crystal  symmetry  case  lab value  method  remark  calculated energy band gap [eV]
Pb2SBr2  R-3m  -  -  rev-vdW-DF2  doubtful: it relaxed to a cell whose proportions differ from the given one's by over 8%  1.43
RuPt2Al4  C2/m  -  -  r²SCAN  -  0.00
ordered In0.5Ga0.5Se  P3m1  -  -  r²SCAN+D3(BJ)  -  0.90
ordered Pb2CdSe2.5Te0.5(10-10) surface  P-3m1  11.0 Å thick film  -  rVV10  -  0.71
Mo2AlC  R3m  (11-20) surface, 7.5 Å film  -  HSE  -  0.00
ZnSe (zinc(II) selenide)  P42/mnm  -  ZnSe (F-43m): band gap 2.7 eV (p-type)  MVS  -  2.89
ordered LaGa0.5Al2.5(010) surface  Amm2  16.5 Å thick film  -  HSEsol+SOC  -  0.00
Y2Sc2CSn2  I4/mmm  (001) surface, 15.5 Å film  -  GGA-PBEsol  -  0.00
SrAgAl2Si  Imm2  (010) surface, 6.6 Å film  -  r²SCAN+SOC  -  0.00
Ba2Sr2PBr5  Immm  -  -  vdW-DF-cx  -  1.92
FeCo5(10-10) surface  P-3m1  10.2 Å thick film  -  HSE12s  -  0.00
ordered In0.8Al0.2P0.4Sb0.6(010) surface  Imm2  6.6 Å thick film  -  GGA-PBEsol  -  0.00